- MnInCr₂O₆ [P1, no. 1]: r2SCAN+U mean force-constant self-term for Mn 282 N/m, mean force-constant self-term for In 278 N/m, mean force-constant self-term for Cr 343 N/m, mean force-constant self-term for O 216 N/m
- double perovskite Ba₂MgTeO₆, T/K = 600: r2SCAN percentage ratio of third-order to harmonic forces under classical thermal sampling 21, percent of heat-carrying phonon scattering due to four-phonon processes 11, percentage contribution of tunneling to thermal conductivity 9